Compound; Symmetry; Method; D(E) averaged from about 0.2 eV below to about 0.2 eV above EF [states/eV per atom]
Pt3HfSi4; Pm; LDA (VWN); 0.491